DFT results

Q: What does mBJ give for CdZn$_7$O$_8$ (P3m1, no. 156)?
A: The calculated E$_g$ (direct) is 1.677 eV.

Task: estimate the SevenNet-0 (machine-learned potential) result for Sc6Sn2O (P-3m1).
Answer: mean atomic volume 19.9 Å³/atom

Q: What does r²SCAN+rVV10 give for Be$_3$HgZn$_3$Te$_7$ (R3m, no. 160) (remark: doubtful: it includes the strain energy of another functional's geometry)?
A: The formation energy from the elements is -0.40 eV atom⁻¹.

Task: estimate the r2SCAN result for Co$_4$Ga (I4/m, no. 87) (-2.4% (001) biaxial strain).
Answer: total magnetic moment per atom 1.33 μ_B/atom

Task: estimate the r2SCAN result for Ba$_6$Zn$_2$CdIn$_3$ (Immm, no. 71) (remark: doubtful: the k-mesh, or the interpolation on it, may be too coarse).
Answer: a-axis length 5.942 Å, unit-cell parameter b 8.433 Å and cell length c 17.82 Å

Task: estimate the HSE06 result for Hf$_3$Si$_2$N (P$\bar{3}$m1, no. 164) (remark: doubtful: it relaxed to a cell whose proportions differ from the given one's by over 8%).
Answer: formation energy from the elements -0.77 eV atom⁻¹

Task: estimate the r2SCAN result for a sheet of GeSb2Te4 (-1% uniaxial strain along a shortest lattice vector).
Answer: calculated E$_g$ 0.45 eV

Task: estimate the PET-OMAD-S (machine-learned potential) result for In$_2$AlAsSb$_2$ (F222, no. 22).
Answer: formation energy from the elements 0.00 eV atom⁻¹

Q: What does PET-OMat-S (machine-learned potential) give for SrRh4P3 (P4/mmm)?
A: The mean atomic volume is 16.9 Å³/atom.

Task: estimate the PET-MAD-S 1.6 (machine-learned potential) result for BaSrNiSbO$_6$ (F$\bar{4}$3m, no. 216) (+1% (001) biaxial strain).
Answer: mean atomic volume 12.7 Å³/atom

Q: What does r2SCAN give for LaRh$_2$O$_6$ (P$\bar{3}$1m, no. 162) (+2.4% (10$\bar{1}$0) biaxial strain)?
A: The cell length c is 5.261 Å, the density is 5.969 g/cm3, the ⟨d$_{NN}$⟩ is 2.022 Å, the shortest La–neighbor distance in the first coordination shell is 2.445 Å, the longest center-to-vertex distance in the La coordination polyhedron is 2.482 Å and the lattice strain Δd/d$_0$ of the (10$\bar{1}$0) planes is -2.541 %.

Task: estimate the PBEsol result for Cr3Pt13 (Amm2) (remark: not the ground state; doubtful).
Answer: highest spin moment of any atom 2.452 μ_B

Task: estimate the LDA result for Co$_2$Pt$_2$PdNi (P4mm, no. 99) (under biaxial strain of +1.5% in the (001) plane, other dimensions fixed).
Answer: total magnetic moment per atom 0.91 μ_B/atom

Q: What does r2SCAN give for Sc$_2$In$_3$Al$_2$N$_7$ (I4mm, no. 107)?
A: The calculated E$_g$ is 0.36 eV.

Task: estimate the PBEsol result for Mg2CdGeO4 (Cm) (remark: doubtful: the gap is so narrow that the bands may be inverted).
Answer: m$_e$* 0.44 m_e

Q: What does PBEsol give for LaP$_2$ (Fm$\bar{3}$m, no. 225) (remark: without LO-TO splitting)?
A: The ω$_{max}$(Γ) is 206 1/cm.

Q: What does HSE06 give for Ba2Sc2O5 (Pbam) (at 6 GPa)?
A: The calculated E$_g$ is 4.29 eV.

Task: estimate the MACE-MPA-0 (machine-learned potential) result for La$_3$Te$_2$S$_2$ (C2/m, no. 12) (remark: without LO-TO splitting).
Answer: ω$_{max}$(Γ) 217 1/cm

Q: What does PET-OMat-S (machine-learned potential) give for Sr$_2$CoPO$_6$ (Fm$\bar{3}$m, no. 225)?
A: The G$_H$ is 73.47 GPa, the polycrystalline Young's modulus (Hill) is 185.6 GPa, the polycrystalline Poisson's ratio ν (Hill average) is 0.263, the speed of sound (longitudinal, polycrystalline) is 6.527 km/s, the polycrystalline transverse sound velocity is 3.699 km/s and the θ$_D$ from the mean sound velocity is 547.9 K.

Q: What does PBEsol give for Pb$_2$SnTiO$_6$ (Fm$\bar{3}$m, no. 225) (remark: without LO-TO splitting)?
A: The ω$_{max}$(Γ) is 799 1/cm.

Task: estimate the r²SCAN+D3(BJ) result for CuAs$_2$O$_4$ (P4$_2$/mbc, no. 135) (+1.5% (110) biaxial strain) (remark: doubtful).
Answer: m$_e$* 3.67 m_e

Task: estimate the r2SCAN result for stannite-type Cu$_2$HgGeS$_4$ (+2% (100) biaxial strain).
Answer: energy relative to the unstrained structure 3.867 meV atom⁻¹ and average in-plane stress (σ$_{xx}$ + σ$_{yy}$)/2 (tensile > 0) 1.544 GPa

Q: What does HSE06+D3(BJ) give for V$_2$MoTe$_6$ (C2/m, no. 12) (+0.75% strain applied along the [100] axis)?
A: The calculated E$_g$ is 0.00 eV.

Task: estimate the HSE06 result for HfSiO$_4$ (I4$_1$/amd, no. 141) (+1% [001] uniaxial strain, lateral dimensions fixed).
Answer: ⟨d$_{NN}$⟩ 1.707 Å, shortest Hf–neighbor distance in the first coordination shell 2.111 Å and longest center-to-vertex distance in the Hf coordination polyhedron 2.266 Å

Task: estimate the LDA result for Pb$_5$STe$_4$ (Imm2, no. 44) (remark: doubtful: it includes the strain energy of another functional's geometry).
Answer: formation energy from the elements -0.41 eV atom⁻¹

Q: What does r2SCAN give for ZrNb2Ti3Ge2Si (Amm2) (+1.2% biaxial strain in the (010) plane)?
A: The longest center-to-vertex distance in the Ge coordination polyhedron is 2.814 Å and the lattice strain Δd/d$_0$ of the (010) planes is -0.823 %.

Task: estimate the r2SCAN result for BaCaSr2Zn2Bi4 (Cm) (+1.5% biaxial strain in the (001) plane).
Answer: energy relative to the unstrained structure 2.704 meV atom⁻¹ and average in-plane stress (σ$_{xx}$ + σ$_{yy}$)/2 (tensile > 0) 0.880 GPa

Task: estimate the LDA result for VReSe$_4$ (Cm, no. 8) (under an applied pressure of 2 GPa).
Answer: calculated E$_g$ 0.00 eV

Task: estimate the r2SCAN result for Ti$_4$AgAl$_5$ (P4/mmm, no. 123) (+1.6% strain applied along the [001] axis).
Answer: calculated E$_g$ 0.00 eV

Task: estimate the HSE06 result for Zr$_2$CdAl (P4/mmm, no. 123).
Answer: formation energy from the elements -0.35 eV atom⁻¹

Q: What does HSE06 give for Sc$_3$Ir$_2$Zn (P4/mmm, no. 123) (lattice fixed to that of Sc$_3$Co$_2$Zn)?
A: The calculated E$_g$ is 0.00 eV.

Task: estimate the r²SCAN+D3(BJ) result for InGeS$_3$ (C2/m, no. 12) (under an applied pressure of 1.5 GPa).
Answer: longest center-to-vertex distance in the Ge coordination polyhedron 2.257 Å and volumetric change -3.949 %